Formula  Space group  Method  Result
BaPa2O6  P-3m1, no. 164  r2SCAN  Vzz(Ba) -3.72 ×10²¹ V/m²; electric field gradient asymmetry η at the barium nucleus 0.00; absolute value of eQV_zz/h at the barium nucleus 21.2 MHz; Ba NQR frequency ν_NQR (highest line) 10.6 MHz; Vzz(Pa) -15.8 ×10²¹ V/m²; electric field gradient asymmetry η at the protactinium nucleus 0.00
HgZrSe2  R-3m  r2SCAN+rVV10 shifted to the HSE06 gap  RI (long-wavelength limit) 3.65; high-frequency dielectric constant 13.3; index of refraction at 589 nm 4.19; birefringence Δn at long wavelengths 0.141; Δn at 589 nm 1.836; direct absorption onset at α = 1 μm⁻¹ 0.58 eV